Calculated properties

Compound & Space group & Case & Functional & Remark & ⁶⁷Zn Fermi contact parameter a [MHz] & ⁶⁷Zn dipolar hyperfine coupling T (A∥ = a_iso + 2T) [MHz] \\
\hline
c-silicon & - & defect pair of a Zn substitutional and a Na interstitial (Zn_Si–Na_i), charge 0, spin 1/2, about Cs symmetry, nucleus: Zn with 4 Si at 2.29 to 2.71 Å and 1 Na at 2.50 Å, part of the defect, 2.71 Å from the atom with the most spin & HSE06 & probably depends on the cell's size; the isotropic part lacks core polarization & -7.61 & 6.88 \\
wurtzite zinc oxide & - & defect pair of a Na-on-Zn substitution and a S-on-O substitution (NaZn–SO), charge 0, spin 1/2, about C3v symmetry, nucleus: Zn with 3 O at 1.93 to 1.96 Å and 1 S at 2.28 Å, 2.28 Å from the atom with the most spin, mean of 3 alike & HSE06 & this charge is never the stable one; the isotropic part lacks core polarization & -12.6 & -1.35 \\
InGaZnO4 & P2/m & Re on Ga's site, Ga and Zn ordered in rows, charge +1, spin 3/2, about C1 symmetry, nucleus: Zn with 4 O at 1.95 to 1.98 Å, 3.52 Å from the atom with the most spin & r²SCAN on HSE06 geometries & the isotropic part lacks core polarization & 12.1 & 0.55 \\
wurtzite aluminum nitride & P63mc, No. 186 & defect pair of a Zn-on-Al substitution and a Zn-on-Al substitution (ZnAl–ZnAl), charge 0, spin 1, about Cs symmetry, nucleus: Zn with 4 N at 1.97 to 2.20 Å, part of the defect, 2.2 Å from the atom with the most spin & HSE06 & sensitive to the k-mesh; the isotropic part lacks core polarization & -25.5 & 4.49 \\